α-cristobalite SiO2(101) with 4.9 NH2 per nm², etch step (*O)3Si(NH2) + HF(g) → (*O)3SiF + NH3(g) (HF replacing NH2), 1.63 nm² cell / transition-state theory on HSE06-D3(BJ)//r²SCAN+rVV10 (remark: r2SCAN+rVV10 missed its lab check on barriers; the surface is metastable, as it has a lower form) / log10 of the rate of crossing the barrier in s⁻¹ (from the gas at 1 Torr, per free site, 250 °C): -1.4 / log10 of the rate of crossing the barrier in s⁻¹ (from the gas at 1 Torr, per free site, 600 °C): 0.0 / log10 of the rate constant of crossing the barrier in s⁻¹ (from the adsorbed state, 25 °C): -4.3 / log10 of the rate constant of crossing the barrier in s⁻¹ (from the adsorbed state, 250 °C): 2.8 / log10 of the rate constant of crossing the barrier in s⁻¹ (from the adsorbed state, 600 °C): 6.6